{"formula": "amorphous SiO2 with 4.1 OH per 100 Å² of surface", "case": "tricarbonyl(trimethylenemethane)ruthenium adsorbed on a full inhibitor layer of trimethoxy(propyl)silane (bound by Si(nPr)(OMe)3 + H* → SiC5H13O2* + CH4O; 2.8 per nm²), 1.45 nm² cell", "xc": "r2SCAN+rVV10", "remark": "one patch of a glass that a learned potential made; the slab has a lower form", "nearest-neighbour distance from the molecule's H to inhibitor O [Å]": 2.31, "z-position of the precursor Ru relative to the top heavy atom of the undisturbed layer [Å]": 2.4, "net Bader charge of the adsorbed molecule [e]": -0.01}